Task: estimate the r2SCAN meta-GGA result for W₂TaS₂Se₄ [P3m1] (under an applied pressure of 1 GPa).
Answer: density of states within about 0.2 eV of the Fermi level 0.293 states/eV per atom

Task: estimate the SCAN result for delafossite CoPdO₂ [R3̄m].
Answer: density of states within about 0.2 eV of the Fermi level 0.119 states/eV per atom

Task: estimate the DFT (PBEsol) result for CuMoFe2Pt4 [P4/mmm] (+1.5% biaxial strain in the (001) plane, other dimensions held).
Answer: density of states within about 0.2 eV of the Fermi level 0.668 states/eV per atom, spin polarisation near the Fermi level -18.82 % and largest spin moment on one atom 3.003 μB

Q: What does TASK give for ZnPbSe₂ [P4/mmm]?
A: The density of states within about 0.2 eV of the Fermi level is 0.279 states/eV per atom.

Q: What does HSE06 hybrid DFT give for CrB-type ScSi?
A: The density of states within about 0.2 eV of the Fermi level is 0.381 states/eV per atom and the mean Fermi velocity is 6.119 10⁵ m/s.

Q: What does v2-sregTM give for V₂NbZrGe₂ [P4mm]?
A: The density of states within about 0.2 eV of the Fermi level is 0.430 states/eV per atom.

Q: What does r2SCAN meta-GGA give for In₄La₃Ge₂ [C2/m] ((001) biaxial strain, ε = -1.5%)?
A: The density of states within about 0.2 eV of the Fermi level is 0.350 states/eV per atom, the energy relative to the unstrained cell is 6.533 meV/atom and the mean in-plane stress, positive in tension is -2.605 GPa.

Task: estimate the TASK result for LaZn₂Si₂ [P4/mmm] (in the Mg₂LaSi₂ lattice).
Answer: density of states within about 0.2 eV of the Fermi level 0.261 states/eV per atom

Task: estimate the HSEsol+SOC result for CrTa₂ [I4/mmm] (under uniaxial strain of +1% in the [110] direction).
Answer: density of states within about 0.2 eV of the Fermi level 0.725 states/eV per atom, mean Fermi velocity 4.798 10⁵ m/s, energy relative to the unstrained cell 0.083 meV/atom and uniaxial stress, positive in tension 0.380 GPa

Task: estimate the DFT (PBEsol) result for RaN₂ [C2/c] ((010) biaxial strain, ε = -0.75%).
Answer: density of states within about 0.2 eV of the Fermi level 0.559 states/eV per atom, energy relative to the unstrained cell 0.732 meV/atom and mean in-plane stress, positive in tension -0.632 GPa

Task: estimate the HSE06 hybrid DFT result for 1T-NbS₂.
Answer: density of states within about 0.2 eV of the Fermi level 0.416 states/eV per atom and mean Fermi velocity 6.242 10⁵ m/s

Task: estimate the HSE06 hybrid DFT result for Cu₃RuNi [Imm2] (+3.38% [010]/[100] shear strain).
Answer: density of states within about 0.2 eV of the Fermi level 0.548 states/eV per atom, energy relative to the unstrained cell 4.500 meV/atom and shear stress 3.694 GPa

Q: What does LAK give for ZrScC4 [P6/mmm]?
A: The density of states within about 0.2 eV of the Fermi level is 0.240 states/eV per atom.

Q: What does WC give for Cu3Au-type Cu₃Pt ((110) biaxial strain, ε = +2%)?
A: The density of states within about 0.2 eV of the Fermi level is 0.472 states/eV per atom.

Task: estimate the r2SCAN meta-GGA result for Ti₆C [P3̄1m].
Answer: density of states within about 0.2 eV of the Fermi level 0.743 states/eV per atom, shear modulus (Hill average) 76.56 GPa, Young's modulus (Hill average) 192.3 GPa, elastic constant C11 236.8 GPa, elastic constant C12 77.18 GPa and elastic constant C13 76.42 GPa

Task: estimate the r2SCAN meta-GGA result for Ru₂NdCP [Cmcm].
Answer: density of states within about 0.2 eV of the Fermi level 0.450 states/eV per atom, spin polarisation near the Fermi level 16.32 % and largest spin moment on one atom 2.748 μB

Q: What does OFR2 give for Pd6Cu2B [Fm-3m]?
A: The density of states within about 0.2 eV of the Fermi level is 0.590 states/eV per atom.

Q: What does r2SCAN meta-GGA give for PbV₂ [I4/mmm]?
A: The density of states within about 0.2 eV of the Fermi level is 0.648 states/eV per atom and the mean Fermi velocity is 2.978 10⁵ m/s.

Task: estimate the MS0 result for MnGeTe4 [C2/m].
Answer: density of states within about 0.2 eV of the Fermi level 0.526 states/eV per atom, spin polarisation near the Fermi level 15.08 % and largest spin moment on one atom 3.339 μB

Q: What does MVS give for MnCo [R-3m] (remark: not the ground state; doubtful)?
A: The density of states within about 0.2 eV of the Fermi level is 1.681 states/eV per atom and the mean Fermi velocity is 3.144 10⁵ m/s.

Task: estimate the HSE06 hybrid DFT result for ZnNi₆Zr [P6̄m2].
Answer: density of states within about 0.2 eV of the Fermi level 0.250 states/eV per atom, spin polarisation near the Fermi level -1.28 % and largest spin moment on one atom 0.390 μB

Q: What does MVS give for NiCu₃Te₄ [P4̄3m]?
A: The density of states within about 0.2 eV of the Fermi level is 0.644 states/eV per atom.

Task: estimate the DFT (PBEsol) result for Mn₅Sc₄Y [P4/mmm].
Answer: density of states within about 0.2 eV of the Fermi level 1.468 states/eV per atom, spin polarisation near the Fermi level -63.39 % and largest spin moment on one atom 2.850 μB

Task: estimate the HSE06 hybrid DFT result for Ni₂RuCdC [P4/mmm].
Answer: density of states within about 0.2 eV of the Fermi level 0.111 states/eV per atom, shear modulus (Hill average) 107.2 GPa, Young's modulus (Hill average) 276.4 GPa, elastic constant C11 327.5 GPa, elastic constant C12 148.8 GPa and elastic constant C13 126.7 GPa

Q: What does DFT (PBEsol) give for CoRu₃WSi₅ [P4mm] ((001) biaxial strain, ε = -1.2%)?
A: The density of states within about 0.2 eV of the Fermi level is 0.472 states/eV per atom, the energy relative to the unstrained cell is 5.182 meV/atom and the mean in-plane stress, positive in tension is -5.636 GPa.

Task: estimate the WC result for PbU [Pm3̄m].
Answer: density of states within about 0.2 eV of the Fermi level 2.341 states/eV per atom, mean Fermi velocity 1.527 10⁵ m/s, spin polarisation near the Fermi level 69.05 % and largest spin moment on one atom 2.545 μB

Task: estimate the DFT (PBEsol) result for In2Ga3As2Bi3 [Imm2] (+1.5% biaxial strain in the (001) plane).
Answer: density of states within about 0.2 eV of the Fermi level 0.115 states/eV per atom, energy relative to the unstrained cell 2.440 meV/atom and mean in-plane stress, positive in tension 0.891 GPa

Task: estimate the PBEsol+SOC result for Co₄YBaP₄ [P4/mmm] (under an applied pressure of 3 GPa).
Answer: density of states within about 0.2 eV of the Fermi level 0.743 states/eV per atom

Task: estimate the r2SCAN meta-GGA result for W₅V₃ [Im3̄m] (under uniaxial strain of +1.2% in the [111] direction).
Answer: density of states within about 0.2 eV of the Fermi level 0.563 states/eV per atom and uniaxial stress, positive in tension 2.738 GPa

Task: estimate the LDA (VWN) result for W3Ge [Pm-3n].
Answer: density of states within about 0.2 eV of the Fermi level 0.484 states/eV per atom

Q: What does MS-B86bl give for HgKRbSb [P3̄m1]?
A: The density of states within about 0.2 eV of the Fermi level is 0.500 states/eV per atom and the energy relative to the P-6m2 structure is -2.83 meV/atom.

Task: estimate the r2SCAN+SOC result for SnGaIrCa [Cmc2₁] (under an applied pressure of 1.5 GPa).
Answer: density of states within about 0.2 eV of the Fermi level 0.440 states/eV per atom